First-principles data

When K2NiF4-type dicalcium silicate (+2% (100) biaxial strain) is calculated with ωB97X, the theoretical band gap is 11.25 eV. When GeSb2S2Te2 in #160 (strained +1.2% in shear between [11-20] and [0001]) is calculated with HSE06 (remark: doubtful: the gap is so narrow that the bands may be crossed or inverted), the theoretical band gap is 0.14 eV. In experiments on unstrained As2SSe2 (amorphous), the optical gap is 1.94 eV. When As2SSe2 in #166 (-3% (0001) biaxial strain) is calculated with B1WC, the theoretical band gap is 1.22 eV. When CoPt2 in #71 is calculated with HSE06, the theoretical band gap is 0.00 eV. When RhCu in #99 is calculated with r²SCAN+SOC, the theoretical band gap is 0.00 eV. When strontium scandate in #40 is calculated with HSE06, the theoretical band gap is 5.01 eV. We ran PBEsol on CaZn5O6 in P31m and found that its theoretical band gap is 1.20 eV. When CdAlPSe in #160 (lattice fixed to that of CdAlAsSe) is calculated with M06-2X, the theoretical band gap is 4.27 eV. We ran rMS-RPBEl on Cs2Rb2AuI3 in Cmmm and found that its theoretical band gap is 3.83 eV. When HfTaNbMo3 in #35 is calculated with HSE03, the theoretical band gap is 0.00 eV. We ran HSE06 on VNbO4 in Cmm2 (remark: doubtful) and found that its theoretical band gap is 1.54 eV. We ran r²SCAN+rVV10 on SnCuP in #189 and found that its theoretical band gap is 0.00 eV. We ran HSE06+D3(BJ) on Mo3S4SeTe in #8 (P = 6 GPa) and found that its theoretical band gap is 0.99 eV. When unstrained CdSe (zinc blende, F-43m) is measured, the band gap is 1.71 eV. When zinc-blende CdSe in F-43m (-1% biaxial strain in the (110) plane) is calculated with EV93, the theoretical band gap is 1.23 eV. We ran HSE06 on RbBeBr2Cl in #36 and found that its theoretical band gap is 5.81 eV. We ran HSE06 on In5AlSb6 in #146 and found that its theoretical band gap is 0.57 eV. When RbYSeTe in #160 is calculated with PBEsol, the theoretical band gap is 1.24 eV. When Be2Hg4TeSe5 in #8 is calculated with HSE06, the theoretical band gap is 1.03 eV. When VIr7 in #225 is calculated with HSE06, the theoretical band gap is 0.00 eV. When GaAl3AsSb3 in P3m1 is calculated with revM06, the theoretical band gap is 1.64 eV. In experiments on MoO3 (Pnma), the band gap is 2.9 eV (direct). When β′-MoO3 in P21/c is calculated with PBE0+SOC, the theoretical band gap is 3.56 eV. In the lab, unstrained InSb (cubic, F-43m) shows a band gap of 0.18 eV (300 K). When zinc blende indium antimonide in #216 (uniaxially strained by +2.4% along [001]) is calculated with PBEsol, the theoretical band gap is 0.00 eV. We ran PBEsol on Pt5Pd in Cmmm (+4.5% shear strain between [001] and [100]) and found that its theoretical band gap is 0.00 eV. We ran HSE12s on Ti2N2O in #139 (lattice fixed to that of Zr2N2O) and found that its theoretical band gap is 2.03 eV. We ran HSE06 on CoNiGeSi3 in #160 (uniaxially strained by +1.6% along [0001]) and found that its theoretical band gap is 0.00 eV. When Mg2Hg4TeSSe4 in #12 is calculated with HSE06, the theoretical band gap is 0.00 eV. We ran DD-PBE0 on ScZnAlO4 in #74 (lattice fixed to that of ScZnGaO4) and found that its theoretical band gap is 5.88 eV. We ran HSE06 on La3Te2S in #164 (P = 2 GPa) and found that its theoretical band gap is 0.00 eV. When HfNb2Mo in #71 is calculated with LDA, the theoretical band gap is 0.00 eV. When Ga6As5Sb in P-4m2 (on the lattice of Al6As5Sb) is calculated with PBEsol (remark: doubtful: the gap is so narrow that the bands may be crossed or inverted), the theoretical band gap is 0.07 eV. When MgCdZnS3 in P1 is calculated with DD-r²SCANH, the theoretical band gap is 4.01 eV. We ran HSEsol on SrZn2Ag3 in #191 (lattice fixed to that of SrMg2Ag3) and found that its theoretical band gap is 0.00 eV.